Computed values

- Au1 Ir1 Sr4 in P4/mmm: BLYP density of states within about 0.4 eV of the Fermi level 0.402 states/eV per atom
- Ag1 Hf2 Pd3 in P4mm, -0.5% strain applied along the [001] axis: r2SCAN (remark: without LO-TO splitting) highest zone-center phonon 188 cm-1
- Se2 Sn1 Zn1 in P63mc: GW (G0W0 from HSE06) calculated smallest direct gap 1.894 eV
- Al1 B1 P2 in R3m: HSE06 calculated smallest direct gap 2.401 eV
- K2PdC2 in P-3m1: HSE06 volume 24 Å³/atom
- Ba4SbP in P4/mmm: PBEsol calculated band gap 0.0 eV
- HfNb2Mo3 in Cmmm: MACE-MPA-0 (machine-learned potential) shear modulus (Hill average) 58.54 GPa, Young's modulus (Hill average) 161.7 GPa, Poisson's ratio (Hill average) 0.381, longitudinal speed of sound in a polycrystal 5.432 km/s, transverse speed of sound in a polycrystal 2.380 km/s, elastic Debye temperature 308.4 K
- CuAu5 in Cmmm: r2SCAN density of states within about 0.2 eV of the Fermi level 0.257 states/eV per atom
- Ag1 Al7 in Pmmm: PBEsol density of states within about 0.2 eV of the Fermi level 0.404 states/eV per atom
- Hf1 In1 Te2 in R-3m: PBEsol volume 31 Å³/atom
- Ba1 Cd1 O1 Po1 in P63mc, (10-10) biaxial strain, ε = +1.5%: r2SCAN (remark: without LO-TO splitting) highest zone-center phonon 486 cm-1
- zircon-type LuVO4, +2% strain applied along the [110] axis: r2SCAN static dielectric constant 12
- Pb2SbBr in R-3m: PET-OMAD-S (machine-learned potential) lowest optical phonon at the zone centre (negative if imaginary) 47.29 cm⁻¹
- Zr2S in P63/mmc: PET-OMAD-S (machine-learned potential) lowest optical phonon at the zone centre (negative if imaginary) 65.52 cm⁻¹
- ordered In0.25Al0.75Bi in Cm, using the InAl3Sb4 cell parameters: r2SCAN calculated smallest direct gap 0.167 eV
- Fr1 H1 Ni1 in Cmcm: BEEF-vdW volume 26 Å³/atom